Computed values

Crystal  Case  Functional  Remark  Log10 of the uptake rate on Cu(111) over that on SiO2 (150 °C)  Log10 of the uptake rate on Cu(111) over that on SiO2 (250 °C)
clean (111) surface of copper in comparison with amorphous SiO2 bearing 4.1 OH per square nanometer  initial uptake of pentakis(dimethylamido)tantalum after the inhibitor bis(dimethylamino)dimethylsilane (100 Pa; a full layer wherever it stays), 10 Pa precursor partial pressure  transition-state theory on rev-vdW-DF2//r2SCAN+rVV10 (no better than guessing on published processes)  this method missed its lab check on sticking probabilities; first steps on ideal surfaces, not a film's selectivity; one patch of a glass that a learned potential made; the slab has a lower form; this approach missed its lab check on selectivity; uptake on Cu(111) may be too high; uptake on SiO2 may be too high  19.0  16.2